DFT results

Within transition-state theory on optB88-vdW//r2SCAN+rVV10 (no better than guessing on published processes), the initial uptake of dimethylbis(methylcyclopentadienyl)hafnium with no inhibitor on bare Cu(111) versus amorphous TiO2 with 4.1 OH per nm² (precursor at 10 Pa) (remark: r2SCAN+rVV10 missed its lab check on sticking probabilities; first steps on ideal surfaces, not a film's selectivity; one patch of a glass that a learned potential made; the limits are for a further step that takes 1 s or no time; this approach missed its lab check on selectivity; uptake on Cu(111) may be too high) is found to have a lower bound on log10(r_uptake on Cu(111) / r_uptake on TiO2) at 150 °C of -9.1, a lower bound on log10(r_uptake on Cu(111) / r_uptake on TiO2) at 250 °C of -8.2, a lower bound on log10(r_uptake on Cu(111) / r_uptake on TiO2) at 350 °C of -7.5, an upper limit of log10(R_Cu(111)/R_TiO2) for uptake at 150 °C of -5.6, an upper limit of log10(R_Cu(111)/R_TiO2) for uptake at 250 °C of -5.7 and an upper limit of log10(R_Cu(111)/R_TiO2) for uptake at 350 °C of -5.8.